hydroxylated m-HfO$_2$($\bar{1}$11) slab with 2.3 singly coordinated and 2.3 bridge-bonded OH groups per nm² of surface, surface Hf atom (bonded to 6 O, and to I of the adsorbate; 1.8 Å below the adsorbate-free surface's top heavy atom; one of 2 alike) beside intact adsorbed SiI4, coverage 0.76 per nm²
functional: PBEsol ΔSCF on r2SCAN+rVV10 geometries
remark: its lab check passed, but had no case like this; partly dissociated, with a bond stretched by over 18%; its calibration, in a metal, may not carry over; at best metastable, as a reacted form is lower; less sure for a transition metal in a compound
E$_B$(Hf 4f7/2) (adsorbate-free surface E$_{vac}$ = 0, calibrated to one experimental line): 21.02 eV